Compound	System	Functional	Remark	Result
gaseous CrOCl2	name: dichlorooxochromium	binary-encounter-Bethe (BEB) theory on G0W0 levels//ωB97X-D3(BJ)	not checked against measurements	total electron-impact ionization cross section at 100 eV 11.0 Å²; total electron-impact ionization cross section at 200 eV 9.05 Å²; total electron-impact ionization cross section at 500 eV 5.50 Å²; total electron-impact ionization cross section at 1000 eV 3.38 Å²
SiH2(NEt2)2 adsorbed on bare Ta(110)	coverage 0.81 per nm², intact	r²SCAN+rVV10	this method missed its lab check; at best metastable, as a reacted form is lower in r2SCAN+rVV10	adsorption energy, negative when adsorption is favourable -3.44 eV
Si-Si bond-breaking attack of HF$_{2}$⁻(aq) on the SiH$_{2}$(SiH$_{3}$)-SiH$_{3}$ cluster model of silicon	4 extra explicit H2O, [etchant] = 1 M, associative pathway	ωB97M-V/C-PCM//B3LYP-D4	this method missed its lab check	Gibbs energy change ΔG for forming the prereaction complex from the separated reactants at 25 °C 35.2 kJ mol⁻¹; Gibbs energy change at 25 °C on going from the separated reactants to transition state 1 (Si-F formation accompanied by 2 H transfers) 65.4 kJ mol⁻¹; free energy ΔG of the reaction intermediate referenced to infinitely separated reactants (adduct, 25 °C) 59.5 kJ mol⁻¹; G(TS2) − G(separated reactants) for Si–Si breaking with 2 H transfers at 25 °C 108.8 kJ mol⁻¹; relative free energy of the product complex (PC) at 25 °C, with the sum of the isolated reactants set to zero -59.9 kJ mol⁻¹
2H-WSe$_{2}$	O$_{\mathrm{Se}}$-H$_{\mathrm{i}}$ associate, 2H polytype, at the measured lattice, charge +1, C3v symmetry, local vibrational mode: the highest of 4, mainly a stretch of O-H	r2SCAN	-	H→D isotope shift of the defect's harmonic vibrational frequency -984.5 cm^-1; ratio of harmonic wavenumbers before and after replacing the H atom in the defect with deuterium 1.373; harmonic ¹⁶O → ¹⁸O isotope shift for the defect O atom -12.0 cm^-1
excess nitrogen atom in a-Ru$_{80}$P$_{20}$	lowest-energy site, averaged over cells	r2SCAN	a learned potential made the glass	N–host nearest-neighbor distance 1.93 Å; coordination of N 4.3
a single Pb adatom on bare TaC(100)	-	transition-state theory on r²SCAN+rVV10	this method missed its lab check on barriers	adatom hop rate per path along the easy diffusion direction at 25 °C 7500 s⁻¹; adatom hop rate per path along the easy diffusion direction at 100 °C 310000 s⁻¹; adatom hop rate per path along the easy diffusion direction at 250 °C 2.1e+07 s⁻¹; adatom hop rate per path along the easy diffusion direction at 400 °C 2.2e+08 s⁻¹
the reaction Ni(CO)4* + O* → Ni(CO)3* + CO2* on Ni(111)	-	harmonic transition-state theory on optB88-vdW//rev-vdW-DF2	the same calculation in rev-vdW-DF2 missed its lab check on barriers; the barrier may be far too high, as the path may not begin at the reactant's lowest pose; the path's real top is probably higher; only an estimate, as no saddle converged	log10 of the reverse reaction rate per site in s⁻¹ at unit coverages and 300 °C 3.3
bare NiAl(110)	F atom (bonded to 2 Al of the surface) of reacted hexafluorobutadiene (split into 2 × F (on Al) and C4F4 (on Al and Ni)), coverage 1.08 per nm²	RPBE ΔSCF on r²SCAN+rVV10 geometries	not checked against measurements; other products may be lower	ΔE$_{B}$(F 1s) + Φ(adsorbate-free surface), relative to gaseous C$_{4}$F$_{6}$ F bonded to C at 1.35 Å -4.04 eV